First-principles data

Calculations on a shorted FeCAP made of (001)-oriented Pca21 Hf0.5Zr0.5O2 and W(110) electrodes (bcc W strained to fit an ordered-alloy film of 8 cation layers, sharp interfaces, single domain, P defined relative to cubic fluorite, top-electrode interface with 100% Sc substitution in the outermost cation layer and 1/2 O removed per substituent, poled toward the top electrode) with RPBE on r2SCAN+rVV10 geometries (remark: not checked against measurements; the film became distorted at an interface) yield a through-thickness electric field in the film (positive along P, negative against it) of -3.0 MV/cm.
Calculations on the acid dissociation [B(H2PO4)(OH)2(H2O)] ⇌ [B(HPO4)(OH)2]⁻ + H2O + H⁺ in aqueous solution (ligand, in any protonation state: phosphate) with r2SCAN-D4/SMD//B3LYP-D4 with 12 explicit outer waters (remark: the same calculation in ωB97M-V/SMD missed its lab check; the method's mean absolute error on like measurements is 2.6 log units) yield a pKa value at 25 °C of 0.6.
With HSE06, we obtain for the Cu_Zr defect in monoclinic zirconia (space group P21/c) (total magnetic moment 2 μB for q = +1 and 1 μB for q = 0) (remark: the same atoms are lower as another defect; the host itself traps this carrier about as well) a transition level ε(1+/0) measured from the VBM of 0.50 eV and a transition level ε(1+/0) measured down from the CBM of 4.79 eV.
With LDA, we obtain for zinc blende AlN with Ca on 12.5% of the cation sites and Sn on 12.5% of the cation sites (stress-free, one quasi-random Al36Ca6Sn6N48 cell) (remark: not checked against measurements) a lattice parameter a of 4.508 Å.
With ωB97X-D3(BJ), we obtain for the reactant complex of the gas-phase ligand exchange NbCp(CO)4 + Al(CH3)3 → Nb(CH3)(CO)4 + Al(CH3)2Cp (2S+1 = 1) a ΔS(298 K, 1 bar) relative to separated reactants of -164.2 J/(mol K) and a Hirshfeld fragment charge (first reactant) of 0.16 e.
With LDA, we obtain for a bilayer of WSiGeN4 (N-Si-N-W-N-Ge-N from the bottom) on WSi2N4 in AbBcBbA BaAcAaB stacking (stacking notation starts at the bottom, capitals mark anions, common in-plane lattice imposed on the layers) (remark: not checked against measurements) a vacuum-aligned VBM (upper-side vacuum) of -5.746 eV and an E_C − E_vac,top of -3.947 eV.
With RPBE//rev-vdW-DF2, we obtain for the step NH3* + Br* -> NH2* + HBr* over Al-terminated D0₂₃ ZrAl3(110) a reaction barrier referenced to the separately adsorbed reactants of 1.61 eV.
With LAK on r2SCAN geometries, we obtain for an O atom (bonded to 2 Ga and 1 Zn; 3.20 Å from the defect) at interstitial H (charge -1; as a hydroxyl; nearest metals Zn at 2.4 Å, Zn at 2.4 Å, Zn at 2.7 Å, Zn at 2.9 Å and Ga at 3.3 Å) in a-GaZnO (Ga:Zn = 1:2) (remark: such values missed their lab check; a learned potential made the glass; metals trap two of the electrons, and in HSE06 such forms are almost never as stable as charge +1; includes a lasting rearrangement of the glass) a ¹⁷O quadrupolar coupling constant C_Q of 5.00 MHz.
With r2SCAN ΔSCF on r2SCAN+rVV10 geometries, we obtain for a C atom (bonded to H, 2 C and Pt; one of 4 alike) of intact adsorbed Pt(MeCp)Me3 on HfO2(-111) (monoclinic, clean surface) (at a coverage of 0.76/nm²) (remark: its lab check passed, but had no case like this) a C 1s binding energy (referenced to the vacuum level of the adsorbate-free surface, calibrated to one measured line) of 290.09 eV.
With r2SCAN-D4//ωB97X-D3(BJ), we obtain for gaseous Zr(NCO)(NMe2)3 (name: tris(dimethylamido)(isocyanato)zirconium) (remark: not checked against measurements) an ionization energy without geometry relaxation of 7.51 eV, an adiabatic ionization energy of 6.99 eV, an adiabatic electron affinity EA_ad of 0.05 eV and an anion vertical detachment energy of 0.78 eV.
With RPBE//rev-vdW-DF2, we obtain for the reaction Rh(acac)(CO)2* + O* → Rh(CO)2* + CH3C(O)2CHC(CH3)O* on Rh(100) (acac: acetylacetonate) (remark: this method puts whole depositions too far uphill) a ΔE_rxn (species adsorbed separately) of 0.50 eV.
Calculations on an O atom (bonded to 2 Ga and 1 Zn at 1.80 to 2.14 Å) in a-In–Ga–Zn–O with cation ratio In:Ga:Zn = 2:3:1 (non-defective cell, melt-quench realization 7) with LAK on r2SCAN geometries (remark: such values missed their lab check; a learned potential made the glass) yield a ¹⁷O quadrupolar coupling constant C_Q of -3.42 MHz.
Calculations on the etch step *In + *OH + HBr(g) → *In-Br + H2O(g) (HBr turning OH into H2O, with its Br going to In; once the site has reacted with 1 HBr) on bare amorphous InGaZnO4 (1.16 nm² cell) with ωB97M-V//r2SCAN+rVV10 (remark: not checked against measurements; a higher saddle may lie on the way; one patch of a glass that a learned potential made; other bonds change too; the path doesn't form the gaseous product; the reference surface relaxed to a lower form) yield an overall energy barrier, desorption included (largest energy rise from any state to any later state) of 1.38 eV.
With r2SCAN+rVV10, we obtain for the band of the wag of SH2 bonded to Zn (mixed with the rock of SH2 bonded to Zn; the lower in wavenumber of 2 such; one mode per cell) at the reacting site after the step S-H* + HfCl4 → S-HfCl3* + HCl on ZnS(110) (B3 structure) with a partially dissociated H2S layer (1:1 with surface Zn, one-third present as SH + H) (A_cell = 1.2 nm²) (remark: the product may have lower forms) a participation of the named motion in the band of 77 %.
Calculations on the first intermediate in the aqueous cleavage of the In-P bond of InCl2(H2O)-PH2 (a cluster model of InP) by HF (3 further explicit waters, etchant at 1 mol/L, a path on which the metal first binds the new group; at this point: with the bond whole and no new group other than water on the metal) with B3LYP-D4/C-PCM yield an In(central)–P(leaving) bond length of 2.674 Å.
With HSE06-D3(BJ)//r2SCAN+rVV10, we obtain for the etch reaction LaCl3(s) + Hacnac(g) → LaCl2(acnac)(g) + HCl(g) (acnac = 4-iminopent-2-en-2-olate) of bulk LaCl3 crystal (space group P63/m) (remark: only r2SCAN+rVV10 has a lab check's verdict) an overall reaction energy per atom removed of 3.39 eV.